First-principles data

Within PBEsol, the (110) facet of tetragonal Pb3S2Se (space group #139) (11.9 Å thin film) is found to have an E_vac − E_CBM of 3.4 eV.

The (11-20) facet of rhombohedral zinc silicon nitride (space group #160) (7.6 Å thin film) was studied in PBE, where its valence band maximum below the vacuum level equals 5.5 eV.